Computed values

Q: What does rev-vdW-DF2 give for SiClCH3* on Si-terminated C54-TiSi2(111)?
A: The smallest bond length between Si of the adsorbate and Ti of the surface is 2.54 Å, the shortest Si(adsorbate)–Si(surface) bond length is 2.57 Å, the C–H bond length in the adsorbate is 1.10 Å, the C–Si bond length in the adsorbate is 1.89 Å and the Si–Cl bond length in the adsorbate is 2.12 Å.

Q: What does rev-vdW-DF2 give for SiH3I adsorbed on Si-terminated TiSi(210) (axes b < c < a)?
A: The smallest bond length between Si of the adsorbate and Ti of the surface is 2.56 Å, the shortest Si(adsorbate)–Si(surface) bond length is 2.61 Å, the smallest bond length between H of the adsorbate and Ti of the surface is 1.84 Å, the smallest bond length between I of the adsorbate and Ti of the surface is 2.91 Å, the d_max(Si-H) within the adsorbate is 1.64 Å and the Si–I bond length in the adsorbate is 2.77 Å.

Q: What does RPBE give for SiH4 on the unpassivated, Ti-terminated (111) surface of TiN (coverage 1.08 per nm², reacted: split into SiH2 (on Ti) and 2 × H (on Ti), 2 Si-H bonds opened) (remark: the slab's magnetism is unchecked)?
A: The shortest Si_ads–Ti_surf bond distance is 2.47 Å.